Formula & Symmetry & Theory & Result \\
\hline
HfSnSe$_{3}$ & P2$_{1}$/m & r2SCAN+rVV10 & calculated monolayer band gap 0.42 eV; calculated E$_{g}$,dir (monolayer) 0.72 eV; calculated E$_{g}$ (monolayer, with SOC) 0.41 eV \\
calcium hexafluorophosphate & P-4m2 & r2SCAN+rVV10 & calculated monolayer band gap 9.09 eV; calculated E$_{g}$,dir (monolayer) 9.09 eV \\
CuAlP$_{2}$S$_{6}$ & R3 & r2SCAN+rVV10 & calculated monolayer band gap 2.64 eV; calculated E$_{g}$,dir (monolayer) 2.71 eV \\
SrTcBr$_{6}$ & C2/m & HSE06 hybrid DFT & calculated monolayer band gap 2.76 eV \\
PtSnS$_{4}$ & C2/m & HSE06 hybrid DFT & calculated monolayer band gap 2.13 eV \\
BaSe2O5 & C2/c & HSE06 hybrid DFT & calculated monolayer band gap 4.69 eV \\
Br₂ClU & #63 & HSE06 hybrid DFT & calculated monolayer band gap 2.15 eV \\
AlSiTe3 & P-31m & HSE06 hybrid DFT & calculated monolayer band gap 1.98 eV \\
Cs$_{2}$B$_{12}$Br$_{12}$ & R-3 & HSE06 hybrid DFT & calculated monolayer band gap 4.28 eV \\
CuP$_{4}$S$_{3}$Br & P-1 & HSE06 hybrid DFT & calculated monolayer band gap 2.95 eV \\
CCPS & P2$_{1}$/c & HSE06 hybrid DFT & calculated monolayer band gap 2.37 eV \\
TaHS$_{2}$ & R3m & HSE06 hybrid DFT & calculated monolayer band gap 3.30 eV \\
LiTlHPO$_{3}$ & C2 & HSE06 hybrid DFT & calculated monolayer band gap 5.07 eV \\
KC6HO4Cl2·2H2O & P21/c & HSE06 hybrid DFT & calculated monolayer band gap 2.33 eV \\
InSiSe$_{3}$ & P-31m & HSE06 hybrid DFT & calculated monolayer band gap 2.35 eV \\
YbRe$_{2}$O$_{8}$ & P-3m1 & HSE06 hybrid DFT & calculated monolayer band gap 1.27 eV \\